Calculated properties

Crystal, Symmetry, Case, expt., Method, Remark, Result
CrFeN2, P3m1, -, -, DFT (PBE), -, net magnetic moment 0.4 μB per atom
HfSnH4, R-3m, -, -, AM05, doubtful: it includes the strain energy of another functional's geometry, formation energy 0.1 eV per atom
molybdenum(IV) telluride, -, freestanding sheet, -, DFT-LDA, -, electron affinity 3.9 eV
MnCdSn2N2P2, P3m1, (1+1) SL, -, LAK, -, net magnetic moment 0.3 μB per atom
TaTiNb2C2, P3m1, 2 + 2 superlattice, -, vdW-DF-cx, -, density of states within about 0.4 eV of the Fermi level 0.594 states/eV per atom
YAgSn, P6_3mc, -, -, DFT (PBE), -, volume 24 Å³ per atom
molybdenum(IV) selenide, -, "freestanding sheet, bilayer, 180° twist, Se on top of Se", -, PBE+D2, -, electron affinity 3.9 eV
SnGeO4, P-421m, 2 + 2 superlattice, -, rigid-ion Morse (force field), -, volume 11 Å³ per atom
Sc2TaNbRu4, P4/nmm, (2+2) SL, -, DFT (PBEsol), -, density 10.26 g/cm³; mean distance to the nearest neighbour 2.720 Å; lattice constant a 4.445 Å; lattice constant c 12.59 Å; mean distance from Ta to its 8 nearest neighbours 2.721 Å; mean distance from Nb to its 8 nearest neighbours 2.725 Å
SiS2-type beryllium dibromide, -, -, -, DFT-LDA, -, computed band gap 4.9 eV
Co2Pt3PdNi2, Pmm2, -, -, DFT (PBE), -, volume 13 Å³ per atom
HfTiGe2, Amm2, -, -, PET-MAD-S 1.6 (machine-learned potential), -, volume 17 Å³ per atom
indium(II) sulfide, -, freestanding sheet, -, DFT-LDA, -, ionization potential 6.6 eV
Nb3In, Pm-3n, -, -, rev-vdW-DF2, doubtful: it includes the strain energy of another functional's geometry, formation energy 0.0 eV per atom
SiGe, Pmma, (2+2) SL, -, GFN1-xTB (tight binding), -, bulk modulus 77 GPa
Ti4Al2BiSb, Pmmm, 1 + 1 superlattice, -, DFT (PBE), -, formation energy -0.2 eV per atom
ZrSi2CGe2, Imm2, -, -, DFT (PBEsol), doubtful, density of states within about 0.4 eV of the Fermi level 0.402 states/eV per atom
MnFeCo4Ni2, P3m1, 1 + 1 superlattice, -, MEAM (force field), -, bulk modulus 192 GPa
CsRbO2, Pmmn, 3 + 3 superlattice, -, MACE-MPA-0+D3(BJ) (machine-learned potential), -, volume 25 Å³ per atom
BiFeO3, R3c, -, "BiFeO3 (perovskite): saturation moment per atom 0.01 μB (in a saturating field, 5 K, weak ferromagnetism of canted antiferromagnet, epitaxial film, SQUID magnetometry)", DFT (PBEsol), not the ground state, net magnetic moment 0.6 μB per atom
bismuth(III) telluride, -, "freestanding sheet, 180°-twisted bilayer, Te-on-Bi stacking", -, HSE06 hybrid DFT, -, computed band gap 1.0 eV
AgAuYTlO4, P3m1, (1+1) SL, -, r2SCAN meta-GGA, doubtful: it includes the strain energy of another functional's geometry, formation energy -1.5 eV per atom
SnZnTe2, -, "freestanding sheet, bilayer, parallel stacking, Te over Zn", -, PBE+D3(BJ), doubtful, ionization potential 5.6 eV
boron antimonide, -, "freestanding sheet, bilayer, parallel stacking, Sb over B", -, LDA+SOC, doubtful, ionization potential 4.8 eV